bare monoclinic ZrO2(-111), top Zr atom (originally bonded to 6 O) carrying 1 acnac (the surface has 1 H on its O atoms; acnac = 4-iminopent-2-en-2-olate), 1.33 nm² cell / r²SCAN+rVV10 / Bader charge of the Zr atom 2.72 e / total Bader charge of the ligands -0.66 e / outward displacement of the Zr atom 0.10 Å / length of the Zr atom's shortest bond to the surface 2.11 Å / number of the Zr atom's remaining bonds to the surface 6
polar orthorhombic (Pca21) ZrO2 with Mn on 3.12% of the cation sites and compensating vacancies on 1.56% of the O sites, stress-free, one quasi-random Zr31MnO63 cell / hybrid DFT (HSE06) / mean static permittivity (at fixed strain) 24.7 / static permittivity along the long axis a (at fixed strain) 20.9 / static permittivity along b (at fixed strain) 26.1 / static permittivity along the polar axis c (at fixed strain) 27.0
amorphous indium gallium zinc oxide with an atomic ratio of In:Ga:Zn = 2:2:1, In atom (bonded to 6 O; 3.37 Å from the defect) at interstitial H (charge -1; as a hydroxyl; nearest metals Ga at 2.7 Å, In at 2.7 Å, In at 2.8 Å, In at 2.9 Å and In at 3.1 Å) / DFT (r2SCAN) (remark: such values missed their lab check, which had only other elements; a learned potential made the glass; metals trap two of the electrons, and in HSE06 such forms are almost never as stable as charge +1) / quadrupole coupling C_Q of ¹¹⁵In 240 MHz / field-gradient asymmetry η 0.42
isolated neutral Zr–I atom pair, lowest-energy state found, with respect to the isolated atoms / scalar-relativistic LDA (remark: not checked against measurements) / interaction energy (1.4 Å apart) 55.31 eV / interaction energy (1.5 Å apart) 37.06 eV / interaction energy (1.6 Å apart) 24.04 eV / interaction energy (1.8 Å apart) 8.279 eV / interaction energy (2 Å apart) 0.764 eV / interaction energy (2.2 Å apart) -2.633 eV
R-stacked bilayer H-MoTe₂ along the AbA BcB → AbA CaC sliding path, sites labeled bottom to top, uppercase for anions and lowercase for cations / r²SCAN+rVV10 (remark: not checked against measurements) / 2D elastic constant C11 of one layer 90.9 N/m / 2D elastic constant C12 of one layer 20.8 N/m
α-gallium nitride, antisite Ga on the N sublattice, overall spin moment 1 μB when the defect charge is +3, 2 μB when it is +2, metastable arrangement when it is +2 / HISS (remark: one charge is never the lowest (negative U); such values missed their lab check) / relaxation energy (charge +3, from the geometry of charge +2) 0.98 eV / relaxation energy (charge +2, from the geometry of charge +3) 1.58 eV
amorphous In-Ga-Zn oxide (In:Ga:Zn = 4:2:3), Ga atom (bonded to 4 O; 3.98 Å from the defect) at interstitial H (charge +1; as a hydroxyl; nearest metals Zn at 2.5 Å, Zn at 2.5 Å, In at 2.5 Å, Ga at 2.8 Å and Ga at 2.8 Å) / HSE06 on r²SCAN geometries (remark: such values missed their lab check; a learned potential made the glass) / quadrupole coupling C_Q of ⁷¹Ga 17.0 MHz
the first intermediate in the aqueous cleavage of the Si-N bond of Si(NH2)3-NHSiF3 (a cluster model of silicon nitride) by water (helped by H3PO4), 3 further explicit waters, etchant at 1 mol/L, associative path; at this point: adduct / ωB97M-V/SMD//B3LYP-D4 / Si-N Wiberg bond order (bond to the leaving group) 0.72 / intrinsic atomic orbital charge on the central Si 1.73 e / intrinsic atomic orbital charge on the leaving N -1.21 e / Si-O Wiberg bond order (new bond) 0.40
gas-phase reaction Pb(OH)4 → Pb(OH)3 + OH / CCSD(T)//PBE0-D3(BJ) (remark: not checked against measurements) / bond dissociation enthalpy at 298 K 253.0 kJ/mol
amorphous Si3N4 with 4.3 NH2 and 4.3 NH per nm², etch step (*N)3Si(NH2) + HF(g) + H2O(g) → (*N)3SiF + H2O(g) + NH3(g) (HF replacing NH2, with H2O as the proton's relay), at the Si that starts bonded to N at 1.72, N at 1.75, N at 1.77 and N at 1.77 Å, whose 1.72 Å bond breaks, 1.16 nm² cell / HSE06-D3(BJ)//r²SCAN+rVV10 (remark: its edge-sharing tetrahedra may be unusually reactive; one patch of a glass that a learned potential made; one site of one small amorphous model; the surface is metastable, as it has a lower form) / calculated gap of the thin slab with its surface states (after the step, with any gaseous product gone) 4.51 eV / highest occupied level of the slab (after the step, with any gaseous product gone, relative to vacuum) -5.37 eV / lowest unoccupied level of the slab (after the step, with any gaseous product gone, relative to vacuum) -0.86 eV
OH-terminated amorphous SiO₂ (4.1 OH nm⁻²), etch step (*O)3SiF + CH2F2(g) → (*O)2SiF2 + *OCH2F (CH2F2 breaking the Si-O back bond), at the Si atom initially bonded to one F (1.58 Å) and three O (1.60, 1.61, 1.63 Å), 1.63 Å bond cleaved, 1.45 nm² surface cell / HSE06-D3(BJ)//r²SCAN+rVV10 with a ωB97M-V cluster correction (remark: r2SCAN+rVV10 missed its lab check on barriers; a lower path may exist; one patch of a glass that a learned potential made; one site of one small amorphous model; the reference surface relaxed to a lower form; the surface is metastable, as it has a lower form) / activation barrier (from the adsorbed state) 2.71 eV / transition-state energy (relative to the separated reactants) 2.35 eV / reverse barrier 3.64 eV / overall barrier (largest rise from any state to a later one) 2.71 eV
gaseous BH2(SiMe3), name: (trimethylsilyl)borane / ωB97X-D3(BJ) / zero-point energy 3.570 eV